Relaxed structures from a DFT study of the reaction (O)2GaMe* + H2O → (O)2Ga(OH)* + CH4 (co-reactant's ligand exchange; following O-H* + GaMe3 → O-GaMe2* + CH4 and then O-H* + O-GaMe2* → (O)2GaMe* + CH4; the grafted Ga is bonded to two O of the surface) on amorphous SiO2 with 4.1 OH per nm²

They can include metastable forms, forms that only their symmetry keeps from distorting, and reference structures, such as a clean host or a free molecule. Many lattices were held, and may come from another functional. Learned potentials proposed many of the starting structures, and made any amorphous part.

A slab (2 C, 1 Ga, 17 H, 60 O and 29 Si atoms), relaxed in r2SCAN+rVV10 with the first 34 atoms held:
109
Lattice="12.0481 0 0 -0.1842 12.0409 0 0 0 25" pbc="T T F"
H 6.495 8.504 6
H 1.397 2.37 6.221
H 5.891 4.253 6.189
H 11.44 11.547 6.235
O 0.269 11.591 6.618
O 0.771 2.226 6.933
O 8.161 3.645 7.092
H 10.633 4.226 7.212
Si 6.606 3.958 7.436
Si 6.571 8.685 7.449
Si 0.771 0.764 7.654
O 7.192 10.182 7.744
H 2.94 4.14 7.884
Si 9.444 3.98 8.027
O 5.941 2.668 8.148
O 7.549 7.546 8.092
O 5.076 8.57 8.086
O 2.237 0.405 8.21
O 6.488 5.182 8.481
O 9.145 0.083 8.704
O 11.695 0.874 8.784
O 9.067 5.368 8.81
O 3.884 10.753 8.875
O 9.703 2.679 8.951
Si 7.654 6.183 8.968
Si 7.948 10.878 9.001
Si 3.326 0.06 9.347
Si 10.2 1.178 9.301
Si 4.285 9.267 9.312
O 8.806 9.659 9.647
O 2.968 8.441 9.835
O 6.863 11.426 10.101
O 5.329 9.28 10.562
O 2.308 11.819 10.685
Si 3.022 4.292 9.328
O 3.032 5.89 9.448
O 4.476 1.16 9.661
Si 5.371 2.512 9.671
O 4.388 3.742 9.994
O 1.809 3.592 10.15
O 7.322 6.416 10.537
Si 2.86 7.015 10.561
O 6.539 2.615 10.807
O 10.357 1.097 10.903
Si 9.182 9.46 11.219
O 1.411 6.769 11.254
O 10.666 9.988 11.498
O 11.736 3.279 11.563
O 4.132 7.028 11.579
Si 1.306 3.307 11.666
O 8.993 7.951 11.725
Si 7.106 11.502 11.7
O 9.051 3.181 11.783
Si 10.46 2.359 11.924
Si 4.962 8.399 11.913
O 7.983 0.86 12.033
Si 7.617 2.436 12.011
Si 7.648 7.066 11.98
Si 1.994 0.277 12.135
O 8.15 10.343 12.118
O 1.947 1.909 12.217
O 0.317 11.778 12.353
O 6.407 7.998 12.486
O 1.725 4.563 12.639
Si 1.201 6.11 12.725
O 5.849 11.36 12.711
Si 11.417 10.567 12.805
O 3.976 9.264 12.854
O 7.928 6.025 13.172
O 11.741 6.109 13.329
O 2.737 11.614 13.265
O 10.73 1.82 13.416
O 0.223 9.31 13.363
O 7.123 2.757 13.516
O 1.98 7.176 13.689
O 10.35 11.21 13.865
Si 3.35 10.275 13.952
H 7.802 10.158 14.131
Si 1.172 8.439 14.356
Si 5.901 11.334 14.356
Si 10.29 0.681 14.473
Si 8.248 6.43 14.738
O 9.738 7.123 14.734
O 8.737 0.952 14.806
Si 11.225 6.558 14.822
O 7.118 10.315 14.804
Si 7.384 1.872 14.883
O 2.276 9.487 14.885
O 4.537 10.727 14.933
O 6.212 0.756 14.97
O 7.181 7.421 15.34
O 0.17 7.72 15.413
O 8.419 5.046 15.599
O 11.241 0.889 15.767
O 11.171 5.266 15.819
H 11.911 4.658 15.886
H 9.339 4.86 15.852
H 9.747 9.539 16.021
H 7.588 3.709 16.076
O 7.301 2.776 16.19
H 11.249 0.2 16.437
Ga 7.303 8.908 16.453
H 4.803 8.737 16.884
C 9.133 9.434 16.919
C 5.645 9.153 17.439
H 9.106 10.389 17.453
H 9.616 8.698 17.568
H 5.442 10.207 17.643
H 5.717 8.635 18.399

A slab (2 C, 1 Ga, 17 H, 60 O and 29 Si atoms), relaxed in r2SCAN+rVV10 with the first 34 atoms held:
109
Lattice="12.0481 0 0 -0.1842 12.0409 0 0 0 25" pbc="T T F"
H 6.495 8.504 6
H 1.397 2.37 6.221
H 5.891 4.253 6.189
H 11.44 11.547 6.235
O 0.269 11.591 6.618
O 0.771 2.226 6.933
O 8.161 3.645 7.092
H 10.633 4.226 7.212
Si 6.606 3.958 7.436
Si 6.571 8.685 7.449
Si 0.771 0.764 7.654
O 7.192 10.182 7.744
H 2.94 4.14 7.884
Si 9.444 3.98 8.027
O 5.941 2.668 8.148
O 7.549 7.546 8.092
O 5.076 8.57 8.086
O 2.237 0.405 8.21
O 6.488 5.182 8.481
O 9.145 0.083 8.704
O 11.695 0.874 8.784
O 9.067 5.368 8.81
O 3.884 10.753 8.875
O 9.703 2.679 8.951
Si 7.654 6.183 8.968
Si 7.948 10.878 9.001
Si 3.326 0.06 9.347
Si 10.2 1.178 9.301
Si 4.285 9.267 9.312
O 8.806 9.659 9.647
O 2.968 8.441 9.835
O 6.863 11.426 10.101
O 5.329 9.28 10.562
O 2.308 11.819 10.685
Si 3.022 4.292 9.327
O 3.033 5.89 9.447
O 4.476 1.16 9.661
Si 5.37 2.513 9.671
O 4.387 3.743 9.994
O 1.808 3.591 10.148
O 7.324 6.416 10.538
Si 2.86 7.015 10.561
O 6.537 2.619 10.807
O 10.356 1.097 10.903
Si 9.182 9.462 11.22
O 1.41 6.768 11.251
O 10.665 9.989 11.502
O 11.735 3.279 11.561
O 4.131 7.028 11.579
Si 1.305 3.306 11.664
O 8.993 7.953 11.726
Si 7.105 11.503 11.7
O 9.051 3.183 11.781
Si 10.458 2.36 11.922
Si 4.962 8.399 11.913
O 7.98 0.863 12.03
Si 7.616 2.438 12.01
Si 7.649 7.066 11.98
Si 1.993 0.277 12.135
O 8.15 10.346 12.119
O 1.946 1.909 12.216
O 0.316 11.778 12.353
O 6.407 7.997 12.486
O 1.724 4.562 12.637
Si 1.2 6.109 12.722
O 5.848 11.362 12.712
Si 11.418 10.567 12.81
O 3.977 9.265 12.855
O 7.93 6.025 13.173
O 11.739 6.107 13.325
O 2.734 11.613 13.266
O 10.728 1.821 13.414
O 0.224 9.309 13.364
O 7.123 2.76 13.516
O 1.979 7.173 13.686
O 10.356 11.212 13.874
Si 3.348 10.273 13.953
H 7.801 10.162 14.153
Si 1.172 8.436 14.356
Si 5.896 11.336 14.357
Si 10.286 0.685 14.472
Si 8.25 6.427 14.739
O 9.74 7.12 14.74
O 8.728 0.94 14.793
Si 11.226 6.553 14.821
O 7.105 10.314 14.814
Si 7.382 1.87 14.879
O 2.278 9.481 14.885
O 4.531 10.731 14.935
O 6.204 0.761 14.967
O 7.182 7.415 15.342
O 0.172 7.714 15.412
O 8.421 5.039 15.596
O 11.224 0.921 15.771
H 9.343 4.851 15.844
O 11.174 5.254 15.81
H 11.91 4.639 15.863
H 9.715 9.556 16.039
H 7.597 3.7 16.079
O 7.315 2.765 16.193
H 11.15 0.305 16.504
Ga 7.28 8.894 16.468
H 4.778 8.679 16.855
C 9.096 9.461 16.936
C 5.604 9.097 17.432
H 9.043 10.431 17.441
H 9.59 8.754 17.608
H 5.379 10.143 17.654
H 5.668 8.56 18.382

A slab (2 C, 1 Ga, 17 H, 60 O and 29 Si atoms), relaxed in r2SCAN+rVV10 with the first 34 atoms held:
109
Lattice="12.0481 0 0 -0.1842 12.0409 0 0 0 25" pbc="T T F"
H 6.495 8.504 6
H 1.397 2.37 6.221
H 5.891 4.253 6.189
H 11.44 11.547 6.236
O 0.269 11.59 6.618
O 0.771 2.226 6.933
O 8.161 3.645 7.092
H 10.634 4.226 7.212
Si 6.606 3.958 7.436
Si 6.571 8.685 7.449
Si 0.771 0.764 7.654
O 7.192 10.182 7.744
H 2.94 4.14 7.884
Si 9.444 3.98 8.027
O 5.941 2.668 8.148
O 7.549 7.546 8.092
O 5.076 8.57 8.086
O 2.237 0.405 8.21
O 6.488 5.182 8.481
O 9.145 0.083 8.704
O 11.695 0.874 8.784
O 9.067 5.368 8.81
O 3.884 10.753 8.875
O 9.703 2.679 8.951
Si 7.654 6.183 8.968
Si 7.948 10.878 9
Si 3.326 0.06 9.346
Si 10.2 1.178 9.301
Si 4.285 9.267 9.312
O 8.806 9.659 9.647
O 2.968 8.441 9.835
O 6.863 11.426 10.101
O 5.329 9.28 10.562
O 2.308 11.819 10.685
Si 3.019 4.293 9.328
O 3.017 5.89 9.45
O 4.472 1.164 9.661
Si 5.37 2.515 9.673
O 4.388 3.749 9.99
O 1.812 3.589 10.156
O 7.324 6.41 10.541
Si 2.855 7.016 10.565
O 6.529 2.625 10.817
O 10.357 1.092 10.902
Si 9.195 9.479 11.217
O 1.409 6.776 11.266
O 10.682 9.993 11.512
O 11.732 3.276 11.552
O 4.135 7.024 11.575
Si 1.301 3.303 11.669
O 9.002 7.962 11.708
Si 7.105 11.496 11.705
O 9.047 3.184 11.766
Si 10.452 2.363 11.911
Si 4.955 8.401 11.909
O 7.973 0.863 12.028
Si 7.614 2.435 12.018
Si 7.653 7.093 11.961
Si 2.009 0.274 12.144
O 8.173 10.362 12.106
O 1.947 1.908 12.223
O 0.336 11.769 12.378
O 6.404 8.004 12.483
O 1.697 4.563 12.649
Si 1.185 6.114 12.734
O 5.852 11.339 12.716
Si 11.427 10.564 12.827
O 3.961 9.252 12.85
O 7.941 6.095 13.2
O 11.715 6.133 13.329
O 2.761 11.615 13.273
O 10.72 1.832 13.407
O 0.216 9.297 13.389
O 7.161 2.767 13.53
O 1.972 7.164 13.705
O 10.377 11.22 13.9
Si 3.368 10.27 13.961
H 5.476 4.724 14.333
Si 1.176 8.433 14.377
Si 5.934 11.326 14.371
Si 10.295 0.701 14.474
H 8.026 10.559 14.568
Si 8.22 6.611 14.728
O 8.73 0.889 14.793
Si 11.192 6.582 14.82
O 9.724 7.229 14.753
O 6.197 0.78 14.927
Si 7.405 1.871 14.906
O 2.285 9.482 14.89
O 7.134 10.331 14.861
O 4.572 10.685 14.936
H 7.069 8.554 15.091
O 7.128 7.607 15.323
C 5.112 4.774 15.362
O 0.171 7.702 15.432
H 4.293 4.054 15.46
H 4.714 5.775 15.546
O 8.194 5.321 15.741
O 11.235 0.978 15.765
H 11.701 4.575 15.763
O 11.032 5.265 15.772
H 9.046 4.887 15.914
O 7.453 2.757 16.2
H 11.035 0.526 16.587
Ga 6.543 4.34 16.623
C 6.792 4.732 18.512
H 6.614 5.789 18.722
H 7.811 4.482 18.815
H 6.105 4.145 19.127

A slab (1 C, 1 Ga, 13 H, 60 O and 29 Si atoms), relaxed in r2SCAN+rVV10 with the first 34 atoms held:
104
Lattice="12.0481 0 0 -0.1842 12.0409 0 0 0 25" pbc="T T F"
H 6.495 8.504 6
H 1.397 2.37 6.221
H 5.891 4.253 6.189
H 11.44 11.547 6.235
O 0.269 11.591 6.618
O 0.771 2.226 6.933
O 8.161 3.645 7.092
H 10.633 4.226 7.212
Si 6.606 3.958 7.436
Si 6.571 8.685 7.449
Si 0.771 0.764 7.654
O 7.192 10.182 7.744
H 2.94 4.14 7.884
Si 9.444 3.98 8.027
O 5.941 2.668 8.148
O 7.549 7.546 8.092
O 5.076 8.57 8.086
O 2.237 0.405 8.21
O 6.488 5.182 8.481
O 9.145 0.083 8.704
O 11.695 0.874 8.784
O 9.067 5.368 8.81
O 3.884 10.753 8.875
O 9.703 2.679 8.951
Si 7.654 6.183 8.968
Si 7.948 10.878 9.001
Si 3.326 0.06 9.347
Si 10.2 1.178 9.301
Si 4.285 9.267 9.312
O 8.806 9.659 9.647
O 2.968 8.441 9.835
O 6.863 11.426 10.101
O 5.329 9.28 10.562
O 2.308 11.819 10.685
Si 3.031 4.289 9.321
O 3.049 5.886 9.438
O 4.472 1.161 9.66
Si 5.368 2.509 9.662
O 4.392 3.742 9.997
O 1.818 3.57 10.126
O 7.337 6.41 10.537
Si 2.864 7.011 10.549
O 6.553 2.618 10.77
O 10.357 1.093 10.903
O 1.402 6.758 11.211
Si 9.176 9.491 11.22
O 11.757 3.271 11.543
O 10.645 10.055 11.527
Si 1.328 3.292 11.646
O 4.124 7.028 11.58
O 9.062 3.193 11.736
O 9.033 7.965 11.68
Si 7.086 11.504 11.723
Si 10.465 2.375 11.896
Si 4.982 8.386 11.917
Si 7.626 2.454 11.971
Si 7.707 7.071 11.962
Si 1.991 0.266 12.138
O 7.966 0.876 12.051
O 8.131 10.343 12.107
O 1.965 1.901 12.216
O 0.295 11.817 12.388
O 6.413 7.918 12.493
O 1.756 4.558 12.6
Si 1.18 6.088 12.671
O 5.839 11.385 12.75
Si 11.376 10.624 12.844
O 4.029 9.234 12.907
O 8.103 6.015 13.121
O 11.708 6.034 13.248
O 2.708 11.56 13.253
O 10.713 1.862 13.403
O 0.13 9.359 13.443
O 7.123 2.872 13.45
O 1.9 7.18 13.651
O 10.309 11.28 13.923
Si 3.352 10.251 13.976
Si 1.088 8.419 14.359
Si 5.898 11.423 14.415
Si 10.23 0.771 14.488
Si 8.456 6.491 14.648
O 8.369 8.078 14.681
O 8.699 1.107 14.841
Si 7.327 2.007 14.832
O 6.13 0.924 14.909
Si 11.482 6.178 14.876
O 2.25 9.431 14.869
O 7.116 10.591 14.981
O 4.503 10.794 14.951
O 9.911 5.981 15.146
O 0.043 7.637 15.354
H 0.157 4.141 15.464
H 6.488 5.927 15.526
Ga 8.519 9.657 15.506
O 0.291 5.067 15.685
O 7.419 5.732 15.673
O 11.148 0.889 15.824
H 7.403 3.952 15.964
O 7.324 2.989 16.098
H 10.83 1.477 16.514
H 10.596 9.311 16.838
C 9.722 9.949 16.973
H 10.034 10.989 17.034
H 9.212 9.667 17.897

A slab (1 C, 1 Ga, 13 H, 60 O and 29 Si atoms), relaxed in r2SCAN+rVV10 with the first 34 atoms held:
104
Lattice="12.0481 0 0 -0.1842 12.0409 0 0 0 25" pbc="T T F"
H 6.495 8.504 6
H 1.397 2.37 6.221
H 5.891 4.253 6.189
H 11.44 11.547 6.235
O 0.269 11.591 6.618
O 0.771 2.226 6.933
O 8.161 3.645 7.092
H 10.633 4.226 7.212
Si 6.606 3.958 7.436
Si 6.571 8.685 7.449
Si 0.771 0.764 7.654
O 7.192 10.182 7.744
H 2.94 4.14 7.884
Si 9.444 3.98 8.027
O 5.941 2.668 8.148
O 7.549 7.546 8.092
O 5.076 8.57 8.086
O 2.237 0.405 8.21
O 6.488 5.182 8.481
O 9.145 0.083 8.704
O 11.695 0.874 8.784
O 9.067 5.368 8.81
O 3.884 10.753 8.875
O 9.703 2.679 8.951
Si 7.654 6.183 8.968
Si 7.948 10.878 9.001
Si 3.326 0.06 9.347
Si 10.2 1.178 9.301
Si 4.285 9.267 9.312
O 8.806 9.659 9.647
O 2.968 8.441 9.835
O 6.863 11.426 10.101
O 5.329 9.28 10.562
O 2.308 11.819 10.685
Si 3.03 4.281 9.321
O 3.061 5.88 9.442
O 4.479 1.157 9.659
Si 5.375 2.507 9.672
O 4.39 3.736 9.999
O 1.809 3.562 10.113
O 7.296 6.447 10.53
Si 2.866 7.008 10.546
O 6.541 2.627 10.808
O 10.35 1.097 10.902
O 1.411 6.756 11.212
Si 9.152 9.493 11.228
O 11.75 3.269 11.55
O 10.625 10.033 11.513
Si 1.32 3.285 11.637
O 4.133 7.034 11.581
O 9.006 7.967 11.707
Si 7.067 11.509 11.72
O 9.058 3.188 11.758
Si 10.463 2.364 11.914
Si 4.964 8.4 11.916
O 7.968 0.867 12.045
Si 7.627 2.443 12.005
Si 7.693 7.064 11.963
Si 1.954 0.265 12.118
O 8.083 10.326 12.102
O 1.954 1.896 12.207
O 0.265 11.804 12.308
O 1.781 4.546 12.578
O 6.4 7.938 12.559
Si 1.194 6.067 12.666
O 5.783 11.43 12.71
Si 11.385 10.597 12.817
O 4.032 9.243 12.925
O 8.064 5.964 13.081
O 11.723 6.002 13.232
O 2.639 11.544 13.245
O 10.711 1.847 13.415
O 0.187 9.329 13.355
O 7.16 2.82 13.515
O 1.917 7.15 13.655
O 10.376 11.25 13.91
Si 3.285 10.252 13.972
Si 1.072 8.388 14.334
Si 5.833 11.408 14.379
Si 10.269 0.713 14.482
Si 8.438 6.3 14.647
O 8.71 0.948 14.797
O 6.156 0.863 14.944
Si 7.393 1.9 14.871
Si 11.488 6.136 14.862
O 8.28 7.867 14.901
O 2.223 9.403 14.875
O 6.984 10.409 14.859
O 4.415 10.846 14.939
H 4.572 7.234 15.012
H 6.583 5.175 15.094
O 9.922 5.863 15.095
Ga 6.672 8.657 15.058
O 0.015 7.614 15.311
O 7.409 5.385 15.545
H 0.025 4.136 15.693
O 0.312 5.054 15.687
O 11.196 1.009 15.782
C 5.128 7.759 15.793
H 7.586 3.761 16.108
O 7.421 2.804 16.189
H 4.461 8.48 16.264
H 5.467 7.033 16.534
H 10.989 0.557 16.602

A slab (1 C, 1 Ga, 13 H, 60 O and 29 Si atoms), relaxed in r2SCAN+rVV10 with the first 34 atoms held:
104
Lattice="12.0481 0 0 -0.1842 12.0409 0 0 0 25" pbc="T T F"
H 6.495 8.504 6
H 1.397 2.37 6.221
H 5.891 4.253 6.189
H 11.44 11.547 6.235
O 0.269 11.591 6.618
O 0.771 2.226 6.933
O 8.161 3.645 7.092
H 10.633 4.226 7.212
Si 6.606 3.958 7.436
Si 6.571 8.685 7.449
Si 0.771 0.764 7.654
O 7.192 10.182 7.744
H 2.94 4.14 7.884
Si 9.444 3.98 8.027
O 5.941 2.668 8.148
O 7.549 7.546 8.092
O 5.076 8.57 8.086
O 2.237 0.405 8.21
O 6.488 5.182 8.481
O 9.145 0.083 8.704
O 11.695 0.874 8.784
O 9.067 5.368 8.81
O 3.884 10.753 8.875
O 9.703 2.679 8.951
Si 7.654 6.183 8.968
Si 7.948 10.878 9.001
Si 3.326 0.06 9.347
Si 10.2 1.178 9.301
Si 4.285 9.267 9.312
O 8.806 9.659 9.647
O 2.968 8.441 9.835
O 6.863 11.426 10.101
O 5.329 9.28 10.562
O 2.308 11.819 10.685
Si 3.034 4.285 9.321
O 3.077 5.884 9.439
O 4.478 1.155 9.657
Si 5.373 2.504 9.667
O 4.39 3.732 9.999
O 1.809 3.577 10.114
O 7.31 6.43 10.543
Si 2.871 7.008 10.544
O 6.55 2.618 10.785
O 10.361 1.103 10.901
O 1.413 6.753 11.202
Si 9.144 9.488 11.231
O 10.615 10.033 11.521
Si 1.321 3.298 11.638
O 11.752 3.283 11.551
O 4.13 7.04 11.586
O 9.062 3.198 11.735
O 8.998 7.963 11.719
Si 7.07 11.516 11.718
Si 10.465 2.375 11.907
Si 4.966 8.403 11.919
O 7.988 0.869 12.029
Si 7.636 2.444 11.979
Si 7.687 7.056 11.981
Si 1.948 0.273 12.113
O 8.071 10.321 12.104
O 1.95 1.903 12.201
O 0.259 11.813 12.303
O 1.784 4.556 12.583
O 6.399 7.942 12.563
Si 1.202 6.079 12.663
O 5.784 11.461 12.707
Si 11.375 10.611 12.819
O 4.042 9.259 12.928
O 8.05 5.992 13.145
O 11.732 6.02 13.233
O 2.634 11.556 13.241
O 10.699 1.865 13.413
O 0.183 9.349 13.366
O 7.153 2.824 13.475
O 1.924 7.173 13.641
O 10.364 11.271 13.906
Si 3.29 10.271 13.966
Si 1.082 8.408 14.33
Si 5.826 11.449 14.374
Si 10.254 0.733 14.48
Si 8.442 6.37 14.688
O 8.696 0.969 14.804
Si 7.384 1.935 14.843
O 6.143 0.903 14.942
Si 11.505 6.16 14.861
O 2.233 9.42 14.873
O 6.983 10.458 14.861
O 4.413 10.876 14.935
O 8.287 7.937 14.951
O 9.936 5.926 15.099
H 4.666 7.172 15.107
Ga 6.668 8.714 15.095
O 0.041 7.63 15.32
O 7.395 5.512 15.629
H 0.045 4.144 15.654
O 0.316 5.067 15.687
O 11.185 1.026 15.779
H 7.387 3.857 15.905
C 5.127 7.826 15.851
O 7.444 2.903 16.114
H 4.396 8.556 16.194
H 10.955 0.602 16.608
H 7.393 5.791 16.55
H 5.438 7.206 16.693

A slab (1 C, 1 Ga, 13 H, 60 O and 29 Si atoms), relaxed in r2SCAN+rVV10 with the first 34 atoms held:
104
Lattice="12.0481 0 0 -0.1842 12.0409 0 0 0 25" pbc="T T F"
H 6.495 8.504 6
H 1.397 2.37 6.221
H 5.891 4.253 6.189
H 11.44 11.547 6.236
O 0.269 11.59 6.618
O 0.771 2.226 6.933
O 8.161 3.645 7.092
H 10.634 4.226 7.212
Si 6.606 3.958 7.436
Si 6.571 8.685 7.449
Si 0.771 0.764 7.654
O 7.192 10.182 7.744
H 2.94 4.14 7.884
Si 9.444 3.98 8.027
O 5.941 2.668 8.148
O 7.549 7.546 8.092
O 5.076 8.57 8.086
O 2.237 0.405 8.21
O 6.488 5.182 8.481
O 9.145 0.083 8.704
O 11.695 0.874 8.784
O 9.067 5.368 8.81
O 3.884 10.753 8.875
O 9.703 2.679 8.951
Si 7.654 6.183 8.968
Si 7.948 10.878 9
Si 3.326 0.06 9.346
Si 10.2 1.178 9.301
Si 4.285 9.267 9.312
O 8.806 9.659 9.647
O 2.968 8.441 9.835
O 6.863 11.426 10.101
O 5.329 9.28 10.562
O 2.308 11.819 10.685
Si 3.033 4.287 9.322
O 3.051 5.885 9.441
O 4.473 1.16 9.66
Si 5.369 2.508 9.663
O 4.394 3.74 9.998
O 1.82 3.567 10.125
O 7.336 6.409 10.538
Si 2.866 7.011 10.551
O 6.555 2.614 10.771
O 10.361 1.093 10.903
O 1.405 6.758 11.213
Si 9.177 9.489 11.218
O 11.76 3.271 11.547
O 10.647 10.05 11.521
Si 1.331 3.292 11.647
O 4.126 7.03 11.582
O 9.065 3.192 11.736
O 9.036 7.962 11.671
Si 7.088 11.503 11.722
Si 10.468 2.373 11.897
Si 4.985 8.386 11.918
Si 7.63 2.45 11.971
Si 7.711 7.071 11.96
Si 1.991 0.264 12.139
O 7.974 0.872 12.052
O 8.131 10.34 12.106
O 1.966 1.9 12.216
O 0.295 11.816 12.39
O 6.417 7.919 12.495
O 1.764 4.557 12.598
Si 1.186 6.086 12.674
O 5.839 11.393 12.748
Si 11.376 10.621 12.839
O 4.035 9.234 12.911
O 8.111 6.02 13.123
O 11.716 6.029 13.254
O 2.708 11.558 13.252
O 10.715 1.857 13.404
O 0.13 9.359 13.446
O 7.127 2.863 13.451
O 1.905 7.181 13.652
O 10.297 11.275 13.91
Si 3.353 10.251 13.977
Si 1.089 8.417 14.36
Si 5.903 11.42 14.414
Si 10.236 0.767 14.49
Si 8.485 6.505 14.643
O 8.463 8.095 14.654
Si 7.335 2.006 14.837
O 6.144 0.917 14.92
O 8.708 1.104 14.857
Si 11.493 6.171 14.883
O 2.25 9.432 14.869
O 7.113 10.566 14.962
O 4.504 10.8 14.951
O 9.923 5.954 15.149
O 0.046 7.635 15.355
H 0.135 4.139 15.525
H 6.501 5.981 15.512
Ga 8.568 9.689 15.457
O 0.312 5.069 15.693
O 7.429 5.783 15.675
O 11.169 0.875 15.814
H 7.404 3.962 15.955
O 7.332 3 16.094
H 10.811 1.359 16.562
H 10.743 10.213 16.609
C 9.719 10.061 16.95
H 9.379 10.953 17.477
H 9.695 9.204 17.625

A slab (1 C, 1 Ga, 15 H, 61 O and 29 Si atoms), relaxed in r2SCAN+rVV10 with the first 34 atoms held:
107
Lattice="12.0481 0 0 -0.1842 12.0409 0 0 0 25" pbc="T T F"
H 6.495 8.504 6
H 1.397 2.37 6.221
H 5.891 4.253 6.189
H 11.44 11.547 6.236
O 0.269 11.59 6.618
O 0.771 2.226 6.933
O 8.161 3.645 7.092
H 10.634 4.226 7.212
Si 6.606 3.958 7.436
Si 6.571 8.685 7.449
Si 0.771 0.764 7.654
O 7.192 10.182 7.744
H 2.94 4.14 7.884
Si 9.444 3.98 8.027
O 5.941 2.668 8.148
O 7.549 7.546 8.092
O 5.076 8.57 8.086
O 2.237 0.405 8.21
O 6.488 5.182 8.481
O 9.145 0.083 8.704
O 11.695 0.874 8.784
O 9.067 5.368 8.81
O 3.884 10.753 8.875
O 9.703 2.679 8.951
Si 7.654 6.183 8.968
Si 7.948 10.878 9
Si 3.326 0.06 9.346
Si 10.2 1.178 9.301
Si 4.285 9.267 9.312
O 8.806 9.659 9.647
O 2.968 8.441 9.835
O 6.863 11.426 10.101
O 5.329 9.28 10.562
O 2.308 11.819 10.685
Si 3.021 4.285 9.322
O 3.029 5.884 9.435
O 4.471 1.162 9.661
Si 5.365 2.513 9.661
O 4.385 3.743 9.996
O 1.809 3.566 10.131
O 7.342 6.418 10.54
Si 2.856 7.009 10.546
O 6.551 2.628 10.766
O 10.347 1.092 10.906
O 1.4 6.764 11.221
Si 9.175 9.498 11.225
O 10.647 10.057 11.519
O 11.755 3.252 11.566
O 4.127 7.015 11.567
Si 1.325 3.288 11.654
O 9.029 7.974 11.698
Si 7.08 11.504 11.715
O 9.057 3.188 11.751
Si 10.457 2.36 11.919
Si 4.98 8.373 11.903
Si 7.614 2.461 11.976
Si 7.707 7.077 11.97
Si 1.997 0.269 12.139
O 7.939 0.88 12.065
O 8.122 10.35 12.098
O 1.981 1.903 12.223
O 0.311 11.815 12.381
O 6.406 7.92 12.501
O 1.752 4.559 12.602
Si 1.174 6.087 12.678
O 5.799 11.38 12.708
Si 11.371 10.634 12.84
O 4.006 9.215 12.885
O 8.089 6.022 13.134
O 11.701 6.036 13.252
O 2.729 11.57 13.264
O 10.69 1.856 13.431
O 7.087 2.886 13.447
O 0.155 9.372 13.422
O 1.896 7.176 13.662
Si 3.334 10.23 13.948
O 10.321 11.296 13.898
Si 1.072 8.418 14.354
Si 5.901 11.428 14.361
Si 10.183 0.744 14.497
Si 8.42 6.454 14.68
O 8.65 1.118 14.824
Si 7.276 2 14.819
O 8.288 8.027 14.815
O 6.063 0.922 14.861
Si 11.462 6.185 14.879
O 2.254 9.419 14.874
O 7.157 10.644 14.894
O 4.534 10.702 14.941
O 9.894 5.961 15.145
O 0.024 7.646 15.349
H 0.09 4.156 15.545
H 6.465 5.794 15.49
O 0.28 5.086 15.699
O 7.395 5.625 15.673
O 11.05 0.849 15.869
H 5.192 9.341 15.918
H 7.365 3.906 15.992
Ga 7.752 9.316 15.952
O 7.227 2.946 16.112
O 5.78 8.665 16.335
H 10.642 1.338 16.587
H 5.504 8.583 17.255
H 9.64 9.922 17.493
C 8.597 9.645 17.658
H 8.1 10.463 18.182
H 8.578 8.752 18.285

A slab (1 C, 1 Ga, 15 H, 61 O and 29 Si atoms), relaxed in r2SCAN+rVV10 with the first 34 atoms held:
107
Lattice="12.0481 0 0 -0.1842 12.0409 0 0 0 25" pbc="T T F"
H 6.495 8.504 6
H 1.397 2.37 6.221
H 5.891 4.253 6.189
H 11.44 11.547 6.236
O 0.269 11.59 6.618
O 0.771 2.226 6.933
O 8.161 3.645 7.092
H 10.634 4.226 7.212
Si 6.606 3.958 7.436
Si 6.571 8.685 7.449
Si 0.771 0.764 7.654
O 7.192 10.182 7.744
H 2.94 4.14 7.884
Si 9.444 3.98 8.027
O 5.941 2.668 8.148
O 7.549 7.546 8.092
O 5.076 8.57 8.086
O 2.237 0.405 8.21
O 6.488 5.182 8.481
O 9.145 0.083 8.704
O 11.695 0.874 8.784
O 9.067 5.368 8.81
O 3.884 10.753 8.875
O 9.703 2.679 8.951
Si 7.654 6.183 8.968
Si 7.948 10.878 9
Si 3.326 0.06 9.346
Si 10.2 1.178 9.301
Si 4.285 9.267 9.312
O 8.806 9.659 9.647
O 2.968 8.441 9.835
O 6.863 11.426 10.101
O 5.329 9.28 10.562
O 2.308 11.819 10.685
Si 3.033 4.281 9.323
O 3.084 5.881 9.438
O 4.48 1.153 9.658
Si 5.373 2.502 9.666
O 4.389 3.728 10.002
O 1.81 3.575 10.122
O 7.294 6.443 10.533
Si 2.882 7.005 10.544
O 6.557 2.611 10.775
O 10.354 1.095 10.903
O 1.426 6.746 11.202
Si 9.143 9.493 11.232
O 10.605 10.05 11.541
Si 1.327 3.288 11.647
O 11.757 3.257 11.567
O 4.152 7.034 11.577
O 9.064 3.189 11.742
O 9.013 7.96 11.695
Si 7.06 11.52 11.717
Si 10.463 2.359 11.92
Si 4.977 8.398 11.92
Si 7.631 2.449 11.98
Si 7.709 7.047 11.966
Si 1.953 0.265 12.119
O 7.975 0.869 12.052
O 8.053 10.313 12.105
O 1.966 1.896 12.21
O 0.259 11.82 12.324
O 1.781 4.549 12.591
O 6.432 7.969 12.564
Si 1.194 6.072 12.661
O 5.758 11.471 12.69
Si 11.36 10.63 12.843
O 4.046 9.247 12.925
O 8.068 5.951 13.089
O 11.717 6.008 13.212
O 2.637 11.536 13.246
O 10.679 1.855 13.432
O 0.165 9.374 13.405
O 7.123 2.858 13.459
O 1.899 7.173 13.641
O 10.335 11.293 13.915
Si 3.287 10.246 13.969
Si 1.057 8.398 14.342
Si 5.798 11.493 14.356
Si 10.204 0.741 14.513
Si 8.459 6.33 14.645
O 8.439 7.935 14.749
O 8.654 1.042 14.833
Si 7.332 1.999 14.846
Si 11.486 6.125 14.843
Ga 6.888 8.794 14.84
O 7.009 10.554 14.832
O 6.095 0.947 14.921
O 2.24 9.386 14.881
O 4.427 10.838 14.935
O 9.924 5.821 15.079
O 0.001 7.605 15.308
O 5.6 7.726 15.482
H 0.103 4.122 15.597
O 7.392 5.612 15.649
O 0.337 5.053 15.655
H 6.547 6.094 15.737
H 4.787 8.158 15.765
O 11.093 0.924 15.859
H 7.331 3.933 15.988
O 7.368 2.962 16.117
H 10.621 1.177 16.655
H 8.781 9.474 17.024
H 7.332 8.652 17.68
H 7.462 10.43 17.749
C 8.017 9.495 17.802
H 8.496 9.407 18.777
